DFT results

Within r2SCAN, the (310) surface plane of PuSb₃ in No. 12 is found to have a vacuum work function of 4.2 eV.
Ba₂Ga₇Sn in No. 115 was studied in r2SCAN+rVV10, where its E_f equals -0.5 eV per atom.
Within r2SCAN, Sc6TcBi2 in P-62m is found to have an elongation of the Wulff shape of 1.38, a particle flatness (Wulff model) of 1, a surface area fraction of the dominant form on the equilibrium crystal shape of 40 %, a mean specific surface energy of the Wulff polyhedron of 1.10 J m⁻², a ΔEf (5 nm particle) of -0.352 eV per atom and a sphericity Ψ of the equilibrium particle shape of 0.95.
AgAlGeSe4 in I-4 was studied in r2SCAN, where its crystal density equals 4.88 g cm⁻³, its E_compound − E_competing phases equals -1 meV/atom and its atomization energy per atom equals 3.48 eV per atom.
CsKGeS3 in C2/m was studied in the RPA on formation and cohesion (on r2SCAN's orbitals), where its ΔEf^RPA equals -1.15 eV per atom.
wurtzite-stannite copper zinc tin sulfide was studied in HSE06, where its theoretical Eg equals 1.2 eV.
Within r2SCAN+D4, Ag₂PtF₆ in No. 148 is found to have a magnetic moment per atom of 0.0 μ_B/atom.
The (116) surface plane of TaMo₂ in No. 139 was studied in r2SCAN, where its E_surf equals 3.3 J m⁻².
The (110) surface plane of ScPt₂Si in No. 63 was studied in r2SCAN+rVV10, where its vacuum work function equals 3.2 eV.
Within r2SCAN, NdMgCu₄ in No. 216 (remark: 4f moments left out) is found to have a magnetic moment per atom of 0.0 μ_B/atom.
Within r2SCAN, K2AgP in Cmcm is found to have a crystal density of 3.21 g cm⁻³, an E_compound − E_competing phases of -42 meV/atom and an atomization energy per atom of 2.44 eV per atom.
The (221) surface plane of L12 TaRh₃ in No. 221 was studied in PBEsol, where its vacuum work function equals 4.7 eV.
Within r2SCAN, ScU₄N₅ in No. 166 is found to have a mean specific surface energy of the Wulff polyhedron of 1.456 J m⁻², a particle flatness (Wulff model) of 1, an elongation of the Wulff shape of 1.02 and a ΔEf (5 nm particle) of -1.445 eV per atom.
AlAs₃O₆ in No. 36 was studied in r2SCAN+rVV10, where its volume equals 14 Å3/atom.
KSbCl₄ in No. 13 was studied in vdW-DF3-opt2, where its crystal density equals 2.87 g cm⁻³ and its E_compound − E_competing phases equals 15 meV/atom.
Sr₃CuAu₂ in No. 62 was studied in r2SCAN, where its crystal density equals 6.81 g cm⁻³, its E_compound − E_competing phases equals 7 meV/atom, its atomization energy per atom equals 3.26 eV per atom and its N(EF) equals 0.45 per eV per atom.